Calculated properties

r2SCAN+rVV10 run on WMo₃SSe₇ (space group Pm), Sb_Mo defect (site 1 of 3), substituted fraction x = 1/12 finished: substitution energy E_sub = 4.68 eV
PET-OMAD-S (machine-learned potential) run on Sn₃P₂Se₆ (space group P3̄) finished: elastic stiffness constant C44 = 20.79 GPa, Voigt-Reuss-Hill Poisson ratio ν_VRH = 0.362, polycrystalline longitudinal sound velocity = 3.175 km/s, polycrystalline transverse sound velocity = 1.475 km/s, Debye characteristic temperature from elastic data = 166.4 K